First-principles data

When gaseous MnCp(CO)(PH3)⁻ (doublet, anion of: carbonyl(cyclopentadienyl)(phosphine)manganese) is calculated with ωB97M-V//ωB97X-D3(BJ) (remark: the quartet is spin-contaminated, so the true gap may differ much), the electronic energy difference E(quartet) − E(doublet) is 0.32 eV.
When gaseous Pd(OH)(hfac)⁺ (doublet, cation of: (hexafluoroacetylacetonato)(hydroxo)palladium) is calculated with ωB97M-V//ωB97X-D3(BJ), the electronic energy difference E(quartet) − E(doublet) is 0.50 eV.